{"formula": "hydroxylated m-ZrO2(-111) surface (4.5 bridging OH/nm²)", "case": "HfCl4 adsorbed on a full inhibitor layer of (dimethylamino)trimethylsilane (bound by SiMe3(NMe2) + H* → SiC3H9* + C2H7N; 3.0 per nm²), 1.33 nm² periodic slab model", "xc": "r2SCAN+rVV10", "remark": "not checked against measurements", "molecular adsorption energy (negative if bound) [eV]": -0.35}
{"formula": "fluorinated wurtzite ZnO(0001), with 5.6 bridging F per nm², after replacing 1.8 O per nm² by 2 F each", "case": "1.08 nm² cell", "xc": "HSE06//r2SCAN+rVV10", "remark": "a rebuilt layer, which a real surface needn't reach; the polar slab has an unscreened field", "valence band maximum of the slab's upper half relative to vacuum [eV]": -8.04, "conduction band minimum of the slab's upper half relative to vacuum [eV]": -5.07}
{"formula": "reduced-density amorphous InGaZnO4 (ρ = 5.24 g cm⁻³)", "case": "O atom (bonded to 1 In, 1 Ga and 1 Zn; 3.19 Å from the defect) at an O vacancy holding one H (charge -1; as H on metal; the missing O was bonded to 1 Ga and 2 Zn; nearest metals Zn at 1.3 Å, Zn at 1.6 Å, Ga at 1.7 Å, In at 3.1 Å and Zn at 3.5 Å)", "xc": "r2SCAN", "remark": "not checked against measurements; a learned potential made the glass; metals trap two of the electrons, and in HSE06 such forms are almost never as stable as charge +1; without the cell's charged background, about 0.2 eV higher per unit of positive charge; with the core hole its sign may differ", "O 1s binding energy shift without final-state effects, relative to the O average in the defect-free film [eV]": -0.03, "change in the atom's initial-state O 1s binding energy on introducing the defect [eV]": 0.03}
{"formula": "N in place of one Co atom in the top plane of the ferromagnetic Co(0001) surface", "case": "structural relaxation displaces nitrogen from the site", "xc": "BEEF-vdW on rescaled rev-vdW-DF2 geometries", "remark": "the same calculation in rev-vdW-DF2 missed its lab check on pure metals; metastable, as the impurity lies lower away from the site", "substitution energy of N for Co (N referenced to gas-phase NH3 minus 3/2 H2, Co to ferromagnetic bulk Co) [eV]": 2.13, "E_seg (vs. equivalent site 4.0 Å deep, negative when this site is preferred) [eV]": -0.88}
{"formula": "alpha-quartz silicon(IV) oxide", "sg": "P3221", "case": "native oxygen interstitial, charge -1, C1 symmetry, atom: the defect's O, with 2 Si and 1 O as neighbours", "xc": "RPBE at r2SCAN's lattice", "largest wavenumber from the one-atom partial Hessian (rest of the lattice frozen) [cm-1]": 640}
{"formula": "free-standing β-Ga2O3 (-201) slab (C2/m phase) with 6 cation layers", "case": "clean surfaces, biaxial strain ε = -2%, indices of the 12.2 × 3.0 × 5.8 Å bulk cell", "xc": "one-shot HSE06 on r2SCAN+rVV10 orbitals and geometries", "remark": "not checked against measurements", "surface energy (mean of both faces, relative to the equally strained crystal) [J/m2]": 1.10, "energy relative to the bulk β (C2/m) phase without strain [meV per cation]": 271.6, "energy of the equally strained crystal that it was cut from relative to the bulk β (C2/m) phase without strain [meV per cation]": 26.0}
{"formula": "amorphous In-Zn oxide (In:Zn = 1:3)", "case": "O atom (bonded to 1 In and 3 Zn; 2.96 Å from the defect) at an O vacancy (charge +2; the missing O was bonded to 1 In and 3 Zn; nearest metals Zn at 1.7 Å, In at 2.0 Å, Zn at 2.6 Å, Zn at 3.1 Å and Zn at 3.2 Å)", "xc": "r2SCAN", "remark": "not checked against measurements; a learned potential made the glass; without the cell's charged background, about 0.2 eV higher per unit of positive charge; with the core hole its sign may differ", "O 1s binding energy shift without final-state effects, relative to the O average in the defect-free film [eV]": 0.16, "change in the atom's initial-state O 1s binding energy on introducing the defect [eV]": 0.31}
{"formula": "3C-SiC", "sg": "F-43m", "case": "Fe on Si's site, charge -1, 5 unpaired electrons, no free-carrier scattering", "xc": "r2SCAN + T-matrix and Boltzmann transport", "remark": "this method missed its lab check on dopants that give free carriers; the defect's scattering is probably a little low; leaves out scattering by the defect's spin or reorientation; may not be converged in the phonon mesh", "critical defect density nc for a 10% loss of lattice thermal conductivity (LTC) at 300 K [cm⁻³]": 5.2e+18, "critical defect density nc for a 50% loss of lattice thermal conductivity (LTC) at 300 K [cm⁻³]": 1.2e+20}
{"formula": "gas-phase reaction Y(EtCp)3 + H2O → Y(EtCp)2(OH) + EtCpH", "xc": "transition-state theory on ωB97M(2)//PBE0-D3(BJ)", "remark": "not checked against measurements; the saddle lies below the separated products; the barrier from the reactants' complex may be much higher", "log10 k_eff (s⁻¹) per molecule at 100 Pa co-reactant pressure and 200 °C": 0.4, "log10 k_eff (s⁻¹) per molecule at 100 Pa co-reactant pressure and 300 °C": 0.6, "log10 k_eff (s⁻¹) per molecule at 100 Pa co-reactant pressure and 400 °C": 0.8}
{"formula": "otherwise H-terminated Ge(110)", "case": "reaction AsH2C(CH3)3(g) → AsHC(CH3)3* + H* (dissociative adsorption) at two bonded surface atoms (bare Ge and bare Ge), 1.36 nm² simulation cell", "xc": "HSE06-D3(BJ)//r2SCAN+rVV10 with a ωB97M-V cluster correction", "remark": "r2SCAN+rVV10 missed its lab check on barriers", "Ea (relative to the adsorbed state) [eV]": 1.11, "ΔETS with reactants at infinite separation as reference [eV]": -0.08, "energy barrier of the reverse step [eV]": 1.64}
{"formula": "bare W(110) surface", "case": "reaction HfCp(NMe2)3 → C11H22HfN3* + H* (by C-H scission; HfCp(NMe2)3 = (cyclopentadienyl)tris(dimethylamido)hafnium) at a full inhibitor layer of hexafluoroacetylacetone (enol) (bound by Hhfac → C5HO2F6* + ½ H2; 2.0 per nm²), less one molecule per cell,, 1.48 nm² slab cell, gas phase at 10 Pa", "xc": "transition-state theory on r2SCAN+rVV10", "remark": "not checked against measurements; an unconfirmed saddle; with estimated vibrations", "Arrhenius activation energy for reaction from the adsorbed state (250 °C) [eV]": 1.07, "log10(ν / s⁻¹) of the reaction out of the adsorbed state at 250 °C": 13.1, "common logarithm of the forward reaction rate coefficient (per second, from the adsorbed state) at 250 °C": 2.8, "log kb (base 10, backward reaction, s⁻¹) at 250 °C": -1.0, "log10 of the reactive sticking probability at 250 °C": 0.0}
{"formula": "Rh self-diffusion along the Σ5 (210)[001] symmetric tilt grain boundary in fcc Rh", "xc": "RPBE", "remark": "the same calculation in r2SCAN missed its lab check", "Rh vacancy formation energy [eV]": 1.08, "E^f_SIA (Rh) [eV]": 1.08}
{"formula": "Cu (copper)", "sg": "Fm-3m", "case": "suspended (110)-oriented film, 0.76 nm in thickness,, 6 layers of atoms, upper face decorated with ordered nitrogen adatoms at an areal density of 5.5 nm⁻²", "xc": "RPBE on rescaled r2SCAN geometries", "density of states at the Fermi energy per conductor atom [states/(eV atom)]": 0.241}
{"formula": "gaseous Mo(tBu)Cl5", "case": "name: (tert-butyl)pentachloromolybdenum", "xc": "ωB97X-D3(BJ)", "remark": "the neutral has a lower form", "maximum Cl–Mo–Cl valence angle [deg]": 168}
{"formula": "Ta3N5", "sg": "Cmcm", "case": "interstitial F", "xc": "r2SCAN with HSE06 band edges", "remark": "a lower state may be missing; the guest may have taken a host atom's site", "transition level (3+/+) above Ev [eV]": 0.81, "transition level (3+/+) below Ec [eV]": 1.46, "transition level (+/-) above Ev [eV]": 1.20, "transition level (+/-) below Ec [eV]": 1.07}
{"formula": "β-Si3N4(0001) with surface group densities of 6.0 nm⁻² (OH) and 6.0 nm⁻² (NH)", "case": "tricarbonyl(trimethylenemethane)ruthenium adsorbed on a full inhibitor layer of bis(dimethylamino)dimethylsilane (bound by SiMe2(NMe2)2 + H* → SiC4H12N* + C2H7N; 2.0 per nm²), less one molecule per cell,, 1.50 nm² periodic slab model", "xc": "ωB97M-V//r2SCAN+rVV10", "remark": "not checked against measurements; the slab has a lower form", "molecular adsorption energy (negative if bound) [eV]": -0.77}
{"formula": "O adatom on clean Pd(111)", "case": "coverage of 0.95 nm⁻²", "xc": "vdW-DF2", "shortest adsorbate–surface O–Pd distance [Å]": 2.03}
{"formula": "polar Pca2₁ phase of ZrO2 with 6.25 cat.% Al and compensating vacancies on 1.56% of O sites", "case": "ε_biax = -1%, (111) film, one Zr30Al2O63 SQS, monodomain, axes: 1 long, 3 along P (P = 0 in fluorite)", "xc": "r2SCAN+rVV10", "remark": "not checked against measurements; the polar phase is strongly distorted; functionals disagree widely", "effective d33 of a film clamped by its substrate, along the film normal [pm/V]": -9.60}
{"formula": "pristine Ir(111)", "case": "Cl atom (in CH3Cl2Si; bonded to Si) of reacted SiMeCl3 (split into CH3Cl2Si (on Ir) and Cl (on Ir)), surface coverage 0.98 nm⁻²", "xc": "RPBE ΔSCF on r2SCAN+rVV10 geometries", "remark": "its lab check passed, but had no case like this; other products may be lower", "Cl 2p3/2 XPS peak position on a Fermi-referenced binding-energy scale calibrated with one measured line [eV]": 198.76}
{"formula": "Ti + Sb system (two neutral atoms in free space)", "case": "CM-frame energies, classical scattering off the repulsive wall of the lowest electronic state found", "xc": "scalar-relativistic ωB97M-V", "remark": "not checked against measurements", "MTCS at 100 eV [Å²]": 4.69, "MTCS at 300 eV [Å²]": 2.83, "MTCS at 1000 eV [Å²]": 1.45, "MTCS at 3000 eV [Å²]": 0.742}
{"formula": "tetragonal P42/nmc Hf0.5Zr0.5O2 with Ni substituting 6.25% of the cation sites and charge-compensating vacancies on 3.12% of the O sites", "case": "zero external stress, random alloy modelled by one Hf15Zr15Ni2O62 SQS", "xc": "r2SCAN+rVV10", "remark": "this method missed its lab check", "relative energy with respect to the ferroelectric Pca2_1 phase [meV per formula unit]": 2.4}
{"formula": "bare Ru(0001) surface", "case": "reaction CoCp(CO)2 → CoCp(CO)2* (between the inhibitors; CoCp(CO)2 = dicarbonyl(cyclopentadienyl)cobalt) at a full inhibitor layer of (dimethylamino)trimethylsilane (bound by SiMe3(NMe2) → SiC5H14N* + ½ H2; 1.9 per nm²), 1.57 nm² slab cell, gas phase at 10 Pa", "xc": "transition-state theory on r2SCAN+rVV10", "remark": "not checked against measurements; from a constrained structure, not a true saddle; the inhibitors move aside, over an unknown barrier; the top may be a constrained point on the way into the layer; with estimated vibrations", "log10(ν / s⁻¹) of the reaction out of the adsorbed state at 250 °C": 12.0, "common logarithm of the forward reaction rate coefficient (per second, from the adsorbed state) at 250 °C": 5.2}
{"formula": "substrate-free HfO2 film 6 cation layers thick, cut parallel to the (-111) plane of the monoclinic P21/c crystal", "case": "pristine surface, (2×1) cell", "xc": "LDA on r2SCAN+rVV10 geometries", "remark": "not checked against measurements", "surface energy (mean of both faces) [J/m2]": 1.40, "relative energy with the bulk monoclinic (P21/c) phase set to zero [meV per cation]": 316.3, "size of the vacuum-level shift from one face to the other [eV]": 0.00}
{"formula": "bare W(110) as against amorphous HfO2 with 6.7 × 10¹⁴ OH/cm²", "case": "initial uptake of tetrakis(dimethylamido)hafnium after the inhibitor trimethoxy(phenyl)silane (100 Pa; a full layer wherever it stays), precursor supplied at 10 Pa", "xc": "transition-state theory on rev-vdW-DF2//r2SCAN+rVV10 (no better than guessing on published processes)", "remark": "this method missed its lab check on sticking probabilities; first steps on ideal surfaces, not a film's selectivity; one patch of a glass that a learned potential made; the limits are for a further step that takes 1 s or no time; this approach missed its lab check on selectivity; uptake on HfO2 is rough; uptake on W(110) may be too high", "lower bound on the base-10 logarithm of the uptake rate on W(110) relative to HfO2 at 150 °C": 14.9, "lower bound on the base-10 logarithm of the uptake rate on W(110) relative to HfO2 at 250 °C": 12.2, "lower bound on the base-10 logarithm of the uptake rate on W(110) relative to HfO2 at 350 °C": 10.3, "upper limit of log10(R_W(110)/R_HfO2) for uptake at 150 °C": 27.9, "upper limit of log10(R_W(110)/R_HfO2) for uptake at 250 °C": 25.2, "upper limit of log10(R_W(110)/R_HfO2) for uptake at 350 °C": 23.4}